Simulation summary

At the LDA level, CuPt-ordered In$_{0.5}$Al$_{0.5}$P (space group R3m, no. 160) shows a mean atomic volume of 23 Å^3/atom.